DFT results

Within r²SCAN on HSE06 geometries, Ti on Al's site next to Zr on Al's site in wurtzite AlN in P63mc (charge -1, spin 1/2, about Cs symmetry, nucleus: Al with 4 N at 1.80 to 1.91 Å, 3.19 Å from the atom with the most spin, mean of 2 alike) (remark: the ground state is unsure) is found to have a quadrupole coupling eQVzz/h of ²⁷Al of -4.64 MHz and a net spin on the atom (in its Voronoi cell) of 0.006 electrons.